Computed values

Formula, Space group, Functional, Computed minimum direct band gap [eV]
Tl2N2O3S3, Pm, HSE06@PBE, 1.743